Computed values

r2SCAN meta-GGA predicts that Mg4Zn7O11 in Cc has a volume of 12 Å³ per atom.
r2SCAN meta-GGA predicts that Ga3Pt4Ge4 in R-3m, no. 166 has a crystallographic density Dx of 11.14 g cm⁻³, a cohesive energy per atom of 4.67 eV/atom and a total DOS at the Fermi energy of 0.233 per eV per atom.
r2SCAN meta-GGA gives ordered Ga0.5Al1.5O3 in Cm, no. 8 a bulk modulus of 199 GPa.
a learned potential, harmonic, on a structure that the potential relaxed and DFT didn't gives SnAl23B8N32 in P1, no. 1 a frequency of the softest zone-centre optic mode with a machine-learning interatomic potential (negative when imaginary) of 113 cm-1, a highest Γ-point phonon frequency without LO-TO splitting (machine-learning potential) of 1270 cm-1, a lowest cell-doubling zone-boundary phonon frequency (MLIP, imaginary modes shown as negative) of 83 cm-1, a MLIP minimum phonon frequency ω_min (negative if imaginary, otherwise 0) of 0 cm-1, a maximum phonon frequency (machine-learning potential) of 1280 cm-1 and an average phonon frequency from a machine-learning interatomic potential of 574 cm-1.